Simulation summary

gas-phase reaction AlH(CH3)2 → Al(CH2)(CH3) + H2; transition-state theory on PBE0-D3(BJ) with Lindemann falloff (remark: the same calculation in ωB97M-V missed its lab check on main-group rates); log10 k (s⁻¹) at 300 °C in 100 Pa N2: -12.9
t-ZrO2 (space group P42/nmc) co-doped with 12.5% La and 6.25% Si on cation sites plus 3.12% compensating V_O per O site, fully relaxed, single Zr26La4Si2O62 SQS; r2SCAN+rVV10 (remark: the tetragonal cell is distorted, and is tetragonal only on average); theoretical density: 5.917 g/cm^3; effective infrared-active mode frequency: 273 cm⁻¹